DFT results

## H interstitial in an amorphous In-Ga mixed oxide (In:Ga = 1:1 by moles of metal), EF at CBM, ½H₂ as reference state, 180-atom structure no. 3
r²SCAN results
remark: a learned potential made the glass; not checked against measurements
min. E_f over sites (charge state +1): -1.29 eV
minimum formation energy across sites in the -1 charge state, excluding non-hydride configurations at -1: 1.15 eV

## methylated amorphous SiO2 (a model of SiOCH), with 2.8 Si-CH3 and 1.4 OH per nm², reaction O-H* + BCl3 → O-BCl2* + HCl, 1.45 nm² cell
rev-vdW-DF2//r2SCAN+rVV10 results
remark: not checked against measurements; one patch of a glass that a learned potential made; the slab may have a lower form
reaction energy from the separated reactants to the adsorbed products: -0.74 eV
reaction energy including product desorption, relative to the separated reactants: -0.62 eV
reaction energy for desorption of the gaseous product: 0.12 eV

## polar o-phase (Pca21) ZrO₂ (010) film with 6 layers of metal ions and vacuum on both sides, c as the polar axis, uptake of 1 HCl per surface in a 27 Å² cell
r2SCAN+rVV10 results
remark: not checked against measurements
surface energy σ (mean of both faces, relative to the crystal and free HCl at 0 K): 0.78 J/m²
total energy referenced to the bulk monoclinic (P21/c) crystal and isolated HCl molecules at T = 0 K: 252.7 meV per cation
bulk energy difference ΔE, parent phase minus monoclinic (P21/c) phase: 34.8 meV per cation
ΔE per adsorbed HCl with respect to the clean film (negative when adsorption is favored): -2.195 eV

## a-HfO₂ (6.7 OH/nm²), reaction Hf(NEtMe)4 → HfC12H32N4(H)* (in which the surface's O-H bond parts, with what it took from the surface in brackets; Hf(NEtMe)4 = tetrakis(ethylmethylamido)hafnium) at a full inhibitor layer of (dimethylamino)trimethylsilane (bound by SiMe3(NMe2) + H* → SiC3H9* + C2H7N; 2.5 per nm²), less one molecule per cell,, simulation cell cross-section 1.19 nm²
r2SCAN+rVV10 results
remark: one patch of a glass that a learned potential made
net Bader charge of the reacting O atom at the TS: -1.34 e
net Bader charge of the reacting H atom at the TS: 0.57 e
net Bader charge of the reacting Hf atom at the TS: 2.39 e
net Bader charge of the reacting N atom at the TS: -1.19 e

## the aqueous cleavage of the Zn-O bond of Zn(OH)(H2O)2-OZn(OH)(H2O)2 (a cluster model of an oxide of In, Ga, Zn or Sn, such as IGZO or ITO) by Cl⁻, 3 further explicit waters, etchant at 1 mol/L, an alternative to the lowest path found, a path on which the metal first binds the new group
ωB97M-V/C-PCM//B3LYP-D4 results
remark: this method missed its lab check; rough, as a constrained structure stands in for a saddle; the metal has fewer neighbors than in many solids, so may react far more easily than its film; the metal may hold too few waters; ωB97M-V's barriers on metals are below measured ones; forms with a further bridge, which can be much lower, were left out
activation free energy at 25 °C (largest rise from the reactants or any earlier minimum): 50.6 kJ/mol

## (Al, F) co-doped rutile TiO₂ with 1 Al replacing Ti and 1 F replacing O in 8 formula units, (001) film, biaxial strain η = +2%, minimum-energy configuration among those sampled, Cm space group, ideal rutile coordinates with a ≤ b, single domain, strain-clamped, at 0 K
GGA-PBEsol results
remark: the same calculation in r2SCAN+rVV10 missed its lab check; the cell is polar, so this may be a frozen ferroelectric's response; undoped rutile TiO2 comes out much too soft
average static permittivity ⟨εs⟩: 158
static dielectric constant εs normal to the film plane: 250
static dielectric tensor component εaa: 112
b-axis static k value: 112
static εr along c: 250

## Al (Fm3̄m, No. 225), ledge along [010] on the (100)-oriented surface, obtained from the unreconstructed stepped (401) surface with single-layer steps and 8.0 Å terraces
LDA on rescaled PBEsol geometries results
remark: rough, as it depends on the slab's thickness; such dipoles came out smaller than the few measured ones
electric dipole moment of one repeat length of step (positive for work function change ΔΦ < 0): 0.047 D

## Si4O5N2 on Si(001), Si dangling bond (backed by three Si, a centre of the Pb family) with added Cl near the interface, 0.9 Å into the Si from interface 1
r²SCAN results
remark: one site in one model; the site was built around H, so may be tight; a lower structure may be missing; not checked against measurements
passivation reaction energy ΔEr (products minus reactants, Cl₂ molecules as the atom reservoir, EF at mid-gap of Si): -1.00 eV
ΔE_rxn for passivation (HCl in, 1/2 H₂ out, EF at Si midgap, neg. = exothermic): -0.04 eV

## rutile TiO₂ with 1 Ti replaced by Zr in a supercell of 8 formula units, (110) film at -2% biaxial strain, space group Imm2
GGA-PBEsol results
remark: not checked against measurements; for one orientation of the dopants
lowest Γ-point optical phonon frequency (24-atom cell, no LO-TO splitting): 54 cm^-1
ω_max(Γ) (optical modes, 24-atom cell, no LO-TO splitting): 833 cm^-1

## intermediate in the aqueous cleavage of the In-O bond of In(OH)2(H2O)-OIn(OH)2(H2O) (a cluster model of In2O3) by acetic acid, 3 further explicit waters, etchant at 1 mol/L, a path on which the metal first binds the new group; at this point: with the bond whole and a new group other than water on the metal
ωB97M-V/SMD//B3LYP-D4 results
WBI(In–O_leaving): 0.37
IAO atomic charge at the In centre: 1.58 e
net atomic charge of the leaving O from IAO population analysis: -0.90 e

## amorphous InGaZnO_x (In/Ga/Zn molar ratio 5/1/3), In atom (bonded to 5 O at 2.03 to 2.24 Å), no defects, quench #3
LAK on r2SCAN geometries results
remark: such values missed their lab check, which had only other elements; a learned potential made the glass
nuclear quadrupole interaction constant C_Q(¹¹⁵In): -158 MHz

## an O vacancy in a stack of amorphous Ta2O5 between TiN(001) electrodes with 5.2 more O per nm², 4.2 Å from the electrode's outer plane at interface 2, in the amorphous Ta2O5, at a site bonded to 2 Ta, 8.6×10¹³ per cm²
LAK results
remark: one site in one model; only metastable here; only its sign was checked against measurements
electron barrier shift (positive for an increase in effective work function): 0.02 eV

## GaP, (O_P + Zn_Ga) complex, net spin moment: 0 μB for charge 0, 1 μB for charge -1
r²SCAN results
remark: one charge is never the lowest (negative U); one vibration describes it poorly; such values missed their lab check
Huang–Rhys S of the final charge state 0 after a vertical transition at the geometry of charge state -1: 32
effective harmonic phonon energy of the q = 0 potential energy curve in the 0/-1 configuration coordinate diagram: 20 meV
Huang–Rhys S of the final charge state -1 after a vertical transition at the geometry of charge state 0: 4.9
effective harmonic phonon energy of the q = -1 potential energy curve in the 0/-1 configuration coordinate diagram: 16 meV
emission FWHM at 0 K for hole capture in charge state -1: 0.14 eV

## zinc-blende GaAs (F-43m), C on Ga's site, neutral, 1 unpaired electron, 1e20 defects/cm³
PBEsol (partly with r2SCAN force constants) + T-matrix and Boltzmann transport results
remark: the same calculation in r2SCAN missed its lab check; leaves out scattering by the defect's spin or reorientation; the change in the bonds probably reaches beyond the atoms calculated; from a small supercell, whose images affect the defect strongly
average inverse relaxation time for phonon-defect scattering at 0.5 THz (mass term only): 0.0090 ns⁻¹
average inverse relaxation time for phonon-defect scattering at 1 THz (mass term only): 0.16 ns⁻¹
average inverse relaxation time for phonon-defect scattering at 1.5 THz (mass term only): 1.2 ns⁻¹
average inverse relaxation time for phonon-defect scattering at 2 THz (mass term only): 6.3 ns⁻¹
average inverse relaxation time for phonon-defect scattering at 3 THz (mass term only): 37 ns⁻¹
average inverse relaxation time for phonon-defect scattering at 4 THz (mass term only): 8.1 ns⁻¹

## a free-standing (001) film of 6 cation layers cut from polar orthorhombic (Pca21) Hf0.5Zr0.5O2, polar axis c, Hf and Zr in alternate planes, with 2 × (O replaced by 2 F) on each face per 26 Å² cell, faces named by its polarization as cut
r2SCAN+rVV10 results
remark: not checked against measurements; the film left that phase as it relaxed, and what it became depends on the search
cation interlayer distance d_1,2, counted from the positive polar face: 2.818 Å
cation interlayer distance d_2,3, counted from the positive polar face: 2.325 Å
cation interlayer distance d_3,4, counted from the positive polar face: 2.825 Å
cation interlayer distance d_4,5, counted from the positive polar face: 2.325 Å
cation interlayer distance d_5,6, counted from the positive polar face: 2.818 Å

## hydrogen-terminated 4H-SiC(0001) with a single Si–H bond on every outermost Si atom, Xe atom (no bond to the surface) of reacted XeF2 (split into Xe (with no bond to the surface), HF (with H from the slab, with no bond to the surface) and F (on Si)), surface concentration Γ = 1.02 nm⁻²
HSE06 ΔSCF on r2SCAN+rVV10 geometries results
remark: its lab check passed, but had no case like this; other products may be lower
Xe 3d5/2 BE (vs. E_vac of the adsorbate-free surface, one-point calibration to experiment): 675.13 eV

## vitreous SnO₂, reaction Sn-O + HF → Sn-F + H-O of one molecule with one Sn-O bond, attack on Sn bonded to 5 O, cleaving one 1.97 Å bond to O that bridges 2 Sn at 142°, site chosen for low product energy
r2SCAN+rVV10 results
remark: this method missed its lab check on reaction energies; a learned potential made the glass; other bonds change too; the search is unsure in glasses with a metal; the molecule splits at another bond first; the attacked bond doesn't fully break
ΔE_rxn (vs. free molecule + empty glass, negative = favourable): -1.84 eV

## W (Im3̄m, No. 229), slip by 1/2[11̄1] on the (110) plane
RPBE on r2SCAN geometries results
remark: not checked against measurements
γus (normal relaxation only): 1700 mJ/m²

## the reaction SiF2I2* → SiF2I* + I* on Si-terminated NbSi2(10-12)
RPBE//rev-vdW-DF2 results
remark: not checked against measurements
ΔE_rxn (species adsorbed separately): -1.23 eV

## complexation equilibrium [Al(C₂H₅NO₂)(OH)(H₂O)₄]²⁺ + C₂H₄NO₂⁻ ⇌ [Al(C₂H₄NO₂)₂(H₂O)₂]⁺ + 3 H₂O in water, ligand, in any protonation state: glycinate
PBE0-D3(BJ)/SMD//B3LYP-D4 with no outer waters results
remark: the same calculation in ωB97M-V/SMD missed its lab check; the method's mean absolute error on like measurements is 8.8 log units
log10 of the complex formation constant at 25 °C: 18.7

## gas-phase dissociation MoCl2(NCMe)2⁺ → MoCl2(NCMe)⁺ (rearranged) + MeCN, NCMe: acetonitrile
ωB97M-V//ωB97X-D3(BJ) results
remark: not checked against measurements
ΔE_diss(0 K): 1.97 eV

## MoSi₂ (I4/mmm, No. 139), freestanding 1.13 nm (110) film, 5-atomic-layer slab, ordered H adsorption on the top side at a coverage of 5.6 × 10¹⁴ atoms/cm², conduction along [11̄0] at 300 K
RPBE on rescaled r2SCAN geometries results
remark: not checked against measurements
ballistic conductance divided by width (Gb/W): 4.43 G₀/nm
ballistic conductance per unit cross-sectional area: 0.300 ×10¹⁵ S/m²
ballistic conductance per unit area relative to bulk: 2.59
conductivity relative to bulk at the same constant relaxation time: 2.02
ballistic conductance normalized to the clean-film value in the same crystallographic direction: 0.782

## reaction cyclo[CH(SiCl)CHCHCHCH]* → cyclo[CH(Si)CHCHCHCH]* + Cl* on Si-terminated Mo₃Si(110)
harmonic transition-state theory on optB88-vdW//rev-vdW-DF2 results
remark: the same calculation in rev-vdW-DF2 missed its lab check on barriers
200 °C forward rate constant, log10(k/s⁻¹): 8.1
300 °C forward rate constant, log10(k/s⁻¹): 9.2
400 °C forward rate constant, log10(k/s⁻¹): 10.0
log10 of the site-normalized backward rate constant in s⁻¹ at unit coverages, 300 °C: 10.5

## amorphous In-Ga-Zn oxide (In:Ga:Zn = 1:1:4), Zn atom (bonded to 4 O at 1.86 to 2.08 Å), defect-free, quenched sample 1
r2SCAN with semicore states results
remark: such values missed their lab check; a learned potential made the glass
QCC C_Q for Zn-67: -25.1 MHz

## CuCl on CH₃-covered, Al-terminated θ-CuAl₂(001) (CH₃ coverage 6.8 nm⁻²), cell cross-section 1.46 nm^2
rev-vdW-DF2 results
remark: this method missed its lab check on clean surfaces; the surface itself rearranges; the layer rearranges into a higher form than its reference, and a lower one may exist; an adsorbed state may be short-lived
energy of adsorption (negative = exothermic): -2.88 eV
E_ads − E_ads(clean surface), positive if weaker: 0.44 eV

## gaseous SiH2(NH2), name: amidodihydridosilicon
ωB97X-D3(BJ) results
ZPE: 1.116 eV
harmonic wavenumber of the lowest-frequency vibration: 230 cm^-1
highest normal-mode frequency (harmonic): 3702 cm^-1

## RhCl(PF₃)₂ on the (211) surface of rhodium
optB88-vdW//rev-vdW-DF2 results
remark: the same calculation in rev-vdW-DF2 missed its lab check; a bond is so stretched that an adsorbate may be little more than its pieces; some starts fell apart, so it may be short-lived
energy of adsorption (negative = exothermic): -4.23 eV
formation energy relative to Rh(s), HCl(g), HF(g), PH₃(g) and H₂(g): -7.24 eV

## Si-Si bond-breaking attack of HF₂⁻(aq) on the SiH₂F-SiH₃ cluster model of silicon, explicit solvation by 3 further H2O, 1 mol dm⁻³ etchant, by an associative mechanism
PBE0-D3(BJ)/SMD//B3LYP-D4 results
remark: this method missed its lab check
ΔGRC relative to isolated reactants (T = 25 °C): 25.5 kJ/mol
relative Gibbs energy of intermediate 1 (adduct, 25 °C, separated reactants = 0): 13.1 kJ/mol
ΔG‡ of TS2 (Si–Si scission, 25 °C) measured from the separated reactants: 70.5 kJ/mol
ΔG(separated reactants → Int2) at 25 °C, with the bond cleaved and a new substituent on the central atom: 65.9 kJ/mol
Gibbs free energy of intermediate 3 (bond cleaved, new group on the central atom) relative to the separated reactants at 25 °C: 50.5 kJ/mol
G(product complex) − G(separated reactants) at 25 °C: -92.9 kJ/mol

## gas-phase dissociative ionization e⁻ + In(OiPr)3 → In(OiPr)2⁺ + OiPr + 2 e⁻
PBE0-D3(BJ)//ωB97X-D3(BJ) results
remark: not checked against measurements
thermochemical threshold at 0 K: 9.75 eV

## wurtzite AlN with Lu on 16.7% of the cation sites, (0001) film at +1% biaxial strain, one quasi-random Al40Lu8N48 cell, single domain
r2SCAN+rVV10 results
remark: this method missed its lab check
d33,f along the film normal: 7.78 pm/V

## molecular H₂ at an interstitial site in a-In-Ga-O (In:Ga atomic ratio 1:2)
HSE results
remark: a learned potential made the glass; not checked against measurements
standard deviation across sites next to voids of the minimum single-hop activation energy for H₂ → M–H + OH (q = 0): 0.19 eV
site-to-site standard deviation of the lowest activation energy for a single H₂ hop (sites beside voids, charge 0): 0.54 eV

## gas-phase dissociative ionization e⁻ + BMe2(NCO) → BMe(NCO) + CH3⁺ + 2 e⁻
B2GP-PLYP-D3(BJ)//ωB97X-D3(BJ) results
remark: not checked against measurements
thermochemical threshold at 0 K: 14.07 eV